Task: estimate the HSE06 on r2SCAN geometries result for an O atom (bonded to 3 In and 1 Ga at 1.85 to 2.52 Å) in amorphous oxide with a metal composition of In:Ga:Zn = 3:2:1 (pristine structure from quench run 5) (remark: such values missed their lab check; a learned potential made the glass).
Answer: quadrupole coupling C_Q of ¹⁷O 3.16 MHz

Task: estimate the r2SCAN on HSE06 geometries result for Sb on Hf's site in HfSiO4 in I41/amd (charge 0, spin 1/2, about D2d symmetry, nucleus: Sb with 8 O at 2.15 to 2.32 Å, part of the defect and with the most spin) (remark: this charge is never the stable one).
Answer: quadrupole coupling eQVzz/h of ¹²¹Sb -45.8 MHz and net spin on the atom (in its Voronoi cell) 0.348 electrons

Q: What does ωB97X-D3(BJ) give for the transition state of the gas-phase reaction Hf(CH3)2Cp2 + SiCl(OSiH3)3 → Hf(CH3)2CpCl + Si(OSiH3)3(cyclo[CHCHCHCHCH]) (singlet path, step 1 of 2; second reactant: a molecular model of a chloride; surface modeled: silica)?
A: The Hf-C distance (bond that the reaction breaks) is 2.51 Å, the Hf-C Mayer bond order (bond that the reaction breaks) is 1.25, the Si-Cl distance (bond that the reaction breaks) is 2.78 Å, the Si-Cl Mayer bond order (bond that the reaction breaks) is 0.33, the Hf-Cl distance (bond that the reaction forms) is 4.68 Å and the Hf-Cl Mayer bond order (bond that the reaction forms) is 0.00.

Task: estimate the r2SCAN+rVV10 result for an O atom (in CH5O3Si; bonded to 2 O) of the adsorbed product of the step O-SiH2Me* + O3 → O-SiHMe(OOOH)* (earlier: SiH3Me binds at O-H and loses H as H2) on α-cristobalite SiO2(101) with 4.9 single silanols per nm² (coverage 0.61 per nm²) (remark: the product may have lower forms).
Answer: shortest bond length O-O 1.42 Å, longest bond length O-O 1.46 Å and height above the adsorbate-free surface's top heavy atom 2.4 Å

Task: estimate the rev-vdW-DF2 result for HCOO* on Ir(111) bearing 2.5 pre-adsorbed N,N′-dimethylacetamidinate (Me-amd) ligands per nm² (1.61 nm² cell, Me-amd: N,N'-dimethylacetamidinate).
Answer: net Bader charge on the adsorbate -0.58 e, work function change on adsorption -0.08 eV and highest harmonic wavenumber of the adsorbate 2880 cm-1

Q: What does r2SCAN+rVV10 give for polar o-HfO₂ co-doped on the cation sublattice with Sc (12.5%) and W (6.25%) (stress-free, single Hf₂₆Sc₄W₂O₆₄ special quasirandom structure, collective polarization reversal through the nonpolar tetragonal intermediate) (remark: the tetragonal structure is distorted)?
A: The volume per cation site (at the transition state) is 33.34 Å³ and the computed band gap (at the transition state) is 3.00 eV.

Task: estimate the LAK ΔSCF on r2SCAN geometries result for a Ga atom (with a share of the trapped electrons; neighbours O at 1.87, 1.89 and 1.90 Å; nearest metal Zn at 2.63 Å; 1.89 Å from the defect) at an O vacancy holding one H (charge -1; as H on metal; the missing O was bonded to 1 Ga and 3 Zn; nearest metals Zn at 1.6 Å, Zn at 1.8 Å, Ga at 1.9 Å, Zn at 2.0 Å and In at 3.4 Å) in amorphous InGaZnO₄ (remark: not checked against measurements; a learned potential made the glass; metals trap two of the electrons, and in HSE06 such forms are almost never as stable as charge +1; without the cell's charged background, about 0.2 eV higher per unit of positive charge).
Answer: core-level Ga 2p binding-energy shift (relative to its element's mean in the defect-free film) -0.51 eV

Q: What does ωB97M-V//r2SCAN+rVV10 give for the reaction Al* + 3 F* + 3 HBr(g) → Al vacancy + AlBr3(g) + 3 HF(g) at a top Al atom (originally bonded to 6 F) on α-AlF3(01-12) at its sixfold site (1.92 nm² cell) (remark: r2SCAN+rVV10 missed its lab check on which materials etch)?
A: The overall reaction energy per atom removed is 6.18 eV.

Task: estimate the RPBE on rescaled r2SCAN geometries result for the point defect Brᵢ in platinum (Pt) in Fm3̄m, no. 225 (HBr and H₂ partial pressures of 1 bar each, compound formation neglected) (remark: not checked against measurements; run without spin, though r2SCAN would give the crystal moments; the small cell strains the interstitial, raising its energy).
Answer: log10 of the solubility in Br atoms per host atom (100 °C) -101.1, log10 of the solubility in Br atoms per host atom (400 °C) -58.5 and log10 of the solubility in Br atoms per host atom (800 °C) -38.7

Q: What does HSE give for a regular near-interface Hf-O bond for (100)-oriented orthorhombic Hf₀.₅Zr₀.₅O₂ on amorphous SiO₂ (0.2 Å into the orthorhombic Hf0.5Zr0.5O2 from interface 1, total charge 0, reaction: among the atoms of Hf-O + HF, a step that breaks Zr-O, Hf-O, Hf-O, Hf-O, Si-O and F-H and forms Zr-O, Hf-O, Hf-O, Si-F and O-H) (remark: one path at one site in one model; a more direct path may be much lower; an end point may not be fully relaxed; not checked against measurements)?
A: The energy of the transition state relative to the neutral site alone and HF in the gas is 1.22 eV.

Q: What does r²SCAN give for an O atom (bonded to 2 In and 1 Zn; 3.74 Å from the defect) at an O vacancy with one H 2.9 Å away (charge -1; as H on metal; the missing O was bonded to 1 In and 2 Ga; the metals nearest to the vacant site are Ga at 1.4 Å, Ga at 1.6 Å, In at 2.2 Å, Ga at 2.8 Å and Ga at 3.5 Å) in amorphous oxide with a metal composition of In:Ga:Zn = 2:3:1 (remark: such values missed their lab check; a learned potential made the glass; metals trap two of the electrons, and in HSE06 such forms are almost never as stable as charge +1)?
A: The quadrupole coupling C_Q of ¹⁷O is 3.34 MHz and the field-gradient asymmetry η is 0.40.

Q: What does HSE06 (partly with r2SCAN force constants) + T-matrix and Boltzmann transport give for the point defect Bi_Si in beta-silicon nitride in P6₃/m, no. 176 (1×10²⁰ cm⁻³ defects in the -1 charge state, Bi displaced on relaxation into an interstitial–vacancy-like pair, without phonon–carrier scattering) (remark: the same calculation in r2SCAN missed its lab check on dopants that give free carriers; this method makes the pure crystal's conductivity far too high)?
A: The mean phonon-defect scattering rate from the mass change alone (2 THz) is 9.6 ns⁻¹, the mean phonon-defect scattering rate from the mass change alone (3 THz) is 150 ns⁻¹, the mean phonon-defect scattering rate from the mass change alone (4 THz) is 500 ns⁻¹, the mean phonon-defect scattering rate from the mass change alone (6 THz) is 130 ns⁻¹, the mean phonon-defect scattering rate from the mass change alone (8 THz) is 82 ns⁻¹ and the mean phonon-defect scattering rate from the mass change alone (12 THz) is 72 ns⁻¹.

Task: estimate the GGA-PBEsol result for Sc diffusing along the (112̄2)[11̄00] STGB of hcp Ru (remark: the same calculation in r2SCAN missed its lab check).
Answer: migration barrier of the pair of substitutional Sc and a vacancy on Ru sites (along [1-100]) 2.80 eV and migration barrier of the pair of substitutional Sc and a vacancy on Ru sites (along [11-2-3]) 2.18 eV

Q: What does PBEsol on HSE06 geometries give for a Ga_Al-Mg_Al pair in α-aluminum oxide (charge +1, spin 1, about C1 symmetry, nucleus: O with 4 Al at 1.88 to 2.05 Å, 7.2 Å from the atom with the most spin)?
A: The isotropic ¹⁷O hyperfine coupling a is -6.39 MHz, the axial ¹⁷O hyperfine coupling b (A∥ = a + 2b) is -14.7 MHz and the net spin on the atom (in its Voronoi cell) is 0.184 electrons.

Q: What does r²SCAN give for Nb_Si at the perfect screw dislocation in silicon (Si) in Fd3̄m, no. 227 (Burgers vector 1/2⟨110⟩, line along ⟨110⟩, core structure: glide set, reconstructed with a double period, one defect per 15.4 Å of line) (remark: this method missed its lab check)?
A: The binding energy to the dislocation (positive if they attract, Fermi level 0.21 eV above the valence band) is 1.72 eV and the binding energy to the dislocation (positive if they attract, Fermi level 0.57 eV above the valence band) is 1.54 eV.

Q: What does PBEsol on HSE06 geometries give for the point defect Ca_Ga in beta-gallium(III) oxide (charge +1, spin 1, on the Ga site with 6 O at a mean 2.00 Å, about C1 symmetry, nucleus: O with 3 Ga at 1.84 to 1.98 Å, 2.73 Å from the atom with the most spin)?
A: The isotropic ¹⁷O hyperfine coupling a is -7.38 MHz, the axial ¹⁷O hyperfine coupling b (A∥ = a + 2b) is -11.4 MHz, the quadrupole coupling eQVzz/h of ¹⁷O is 2.70 MHz and the net spin on the atom (in its Voronoi cell) is 0.146 electrons.

Q: What does rev-vdW-DF2//r2SCAN+rVV10 give for the reaction OH(surface) + 1/2 Cl2(g) → Cl(surface) + 1/2 O2(g) + 1/2 H2(g) on hydroxylated monoclinic ZrO₂(001) surface bearing 7.5 bridging OH/nm², after 1.9 OH/nm² were substituted by Cl (surface unit cell of 1.07 nm²) (remark: not checked against measurements)?
A: The mean reaction energy (from zero up to this coverage) is 1.57 eV.

Q: What does HSE06-D3(BJ)//r2SCAN+rVV10 with a ωB97M-V cluster correction give for the etch step (*Ge)(*GeH)2Ge(OH) + H2O(g) → (*GeH)2Ge(OH)2 + *GeH (H2O breaking the Ge-Ge back bond) on Ge(110) with a monolayer of H (one on each outermost Ge atom) (1.36 nm² supercell) (remark: not checked against measurements)?
A: The adsorption energy before reaction (negative if bound) is -0.35 eV and the reaction energy (from the separated reactants to the product) is 0.35 eV.

Q: What does r2SCAN+rVV10 give for a near-interface Ge dangling bond backed by three Ge, GeO₂ on Ge(001) (0.9 Å into the Ge from interface 1, total charge 0, reaction: Ge-Cl + H2O → Ge-OH + HCl) (remark: one path at one site in one model; not checked against measurements)?
A: The forward barrier is 0.97 eV.

Q: What does HSE06 on r2SCAN geometries give for an O atom (bonded to 3 In and 1 Ga; 2.85 Å from the defect) at an O vacancy holding one H (charge +1; as H on metal; the missing O was bonded to 1 In and 2 Ga; nearest metals Ga at 1.8 Å, Ga at 2.0 Å, In at 2.6 Å, In at 3.3 Å and In at 3.3 Å) in amorphous In-Ga-O with In:Ga = 2:1 (remark: such values missed their lab check; a learned potential made the glass)?
A: The quadrupole coupling C_Q of ¹⁷O is 2.25 MHz.

Q: What does HSE give for a C_O-Sc_Hf pair in monoclinic hafnia (most stable configuration of each charge state) (remark: the spin is unsure; the supercell may bias an open shell's anisotropy; not checked against measurements)?
A: The slope of the formation energy with tensile biaxial strain in the (001) plane (charge +1, Fermi level at the valence band top) is 23 meV/% and the slope of the formation energy with tensile strain under uniaxial stress along [100] (charge +1, Fermi level at the valence band top) is -20 meV/%.

Task: estimate the rev-vdW-DF2 result for adsorbed CH₃N → adsorbed CH₃ + adsorbed N on θ-CuAl₂(101) with Al/Cu termination (remark: not checked against measurements; the surface itself rearranges).
Answer: reaction energy (each species adsorbed separately) -0.41 eV

Task: estimate the optB88-vdW//rev-vdW-DF2 result for the reaction SiH4* → SiH3* + H* on Si-terminated CoSi2(111) precovered with 2.7 Me-amd per nm² (1.49 nm² cell, Me-amd: N,N'-dimethylacetamidinate) (remark: not checked against measurements; the layer rearranges into a lower form than its reference; the layer has a lower arrangement that the search missed).
Answer: reaction energy (each species adsorbed separately) -0.90 eV

Task: estimate the HSE result for V_Si near the SiO₂/Si(111) interface (1.9 Å into the Si from interface 1, at a site bonded to 4 Si) (remark: one site in one model; a metastable level; a nearby site is lower; a lower state of another sort isn't counted; the carrier is trapped on other atoms nearby; this method missed its lab check; includes rebonding).
Answer: vertical level above valence band of Si (charge -2 to -1) 0.96 eV, relaxation energy after the vertical transition (charge -2 to -1) 0.02 eV and mass-weighted displacement ΔQ between the charge states (-1/-2) 11.9 amu^½ Å

Task: estimate the harmonic transition-state theory on optB88-vdW//rev-vdW-DF2 result for the decomposition of chemisorbed or physisorbed CH₃CH₂CH₂ to surface-bound CH₃CHCH₂ and H on Al/Ru-terminated RuAl(110) (remark: the same calculation in rev-vdW-DF2 missed its lab check on barriers).
Answer: log10 of the forward rate constant in s⁻¹ (200 °C) 12.7, log10 of the forward rate constant in s⁻¹ (300 °C) 12.8, log10 of the forward rate constant in s⁻¹ (400 °C) 12.9 and log10 of the backward rate constant in s⁻¹ (300 °C, per site at unit coverages) 7.6

Task: estimate the HSE result for a Ge atom (bonded to 3 Si at 2.41 to 2.44 Å; 2.0 Å from the defect's centre; 7.5 Å into the Si0.75Ge0.25 from the Si0.75Ge0.25/SiO2 interface at the channel's lower face) at a Si vacancy (charge -2; 7.3 Å into the Si0.75Ge0.25 from the Si0.75Ge0.25/SiO2 interface at the channel's upper face) in a stack of HfO₂/SiO₂/Si₀.₇₅Ge₀.₂₅(001) (channel strained to Si) (remark: one small model of the interface; the alloy is an ordered stand-in; an unsure alignment).
Answer: intrinsic-atomic-orbital (IAO) charge of Ge (ground state) -0.29 e

Q: What does HSE give for Os on C's site in C in Fd-3m (charge -1, spin 1/2, about C3v symmetry, nucleus: C with 3 C at 1.50 Å and 1 Os at 1.82 Å, 1.82 Å from the atom with the most spin)?
A: The isotropic ¹³C hyperfine coupling a is 70.1 MHz, the axial ¹³C hyperfine coupling b (A∥ = a + 2b) is 21.9 MHz, the net spin on the atom (in its Voronoi cell) is 0.180 electrons, the net s spin on the atom (in its PAW sphere) is 0.012 electrons and the net p spin on the atom (in its PAW sphere) is 0.104 electrons.

Q: What does LDA give for rock salt AlN with Mg on 12.5% of the cation sites and Ge on 12.5% of the cation sites (stress-free, one quasi-random Al36Mg6Ge6N48 cell) (remark: not checked against measurements)?
A: The lattice constant a is 4.058 Å.

Q: What does PBEsol on r2SCAN geometries give for Pd diffusing interstitially in molybdenum monocarbide (MoC) in P6̄m2, no. 187 (remark: not checked against measurements)?
A: The migration barrier (within the (001) plane) is 1.72 eV, the migration barrier (in all three dimensions) is 3.37 eV, the solution energy at the highest saddle (against bulk Pd) is 11.03 eV, the energy of the true interstitial above the lowest form, where it takes a host atom's site is 1.17 eV and the migration barrier as a true interstitial, never resting on a host atom's site is 2.62 eV.

Task: estimate the TASK on r2SCAN geometries result for Bi-doped Si₃Ge (P-4m2, 1.56% of Ge sites substituted, 1.9×10²⁰ cm⁻³) (ordered alloy, neutral dopants in a periodic supercell, undoped r2SCAN lattice parameters, without SOC) (remark: not checked against measurements).
Answer: number of free electrons per dopant 1

Task: estimate the harmonic transition-state theory on RPBE//rev-vdW-DF2 result for the reaction Pt(CH2CHCH2)2* → Pt(CH2CHCH2)* + CH2CHCH2* on Si-terminated PtSi(011) (axes b < a < c) precovered with 15.8 Si per nm² (1.58 nm² cell) (remark: the surface itself rearranges; the barrier may be far too high, as the path may not begin at the reactant's lowest pose; the search may have missed a lower arrangement of the layer; may be too fast, as any rise to the separated fragments isn't counted).
Answer: log10 of the forward rate constant in s⁻¹ (200 °C) 3.4, log10 of the forward rate constant in s⁻¹ (300 °C) 4.9 and log10 of the forward rate constant in s⁻¹ (400 °C) 6.0

Task: estimate the rev-vdW-DF2 result for IrF₆(ads) on (Al,Ir)-terminated IrAl(110) with H preadsorbed at 7.8 nm⁻² (1.02 nm² surface supercell) (remark: the layer rearranges into a higher form than its reference, and a lower one may exist; an adsorbed state may be short-lived).
Answer: shortest bond from adsorbate Ir to surface Ir 2.71 Å, shortest bond from adsorbate F to surface Al 1.74 Å and longest Ir-F bond length within the adsorbate 2.29 Å